Calculated properties

LC-ωPBE run on As dangling bond with mixed Al/Ga/In back bonds (one of each) near the As-terminated In0.5Ga0.5As(001)/Al2O3 interface, 1.1 Å into the In0.5Ga0.5As from interface 1, the upper As-terminated (001) face of In0.5Ga0.5As against Al2O3, total charge 0, reaction: among the atoms of As• + NH3, a step that breaks As-As and N-H and forms As-H and As-N (remark: one path at one site in one model; a more direct path may be much lower; an end point may not be fully relaxed; not checked against measurements) finished: ETS relative to neutral DB + NH₃(g) = 0.63 eV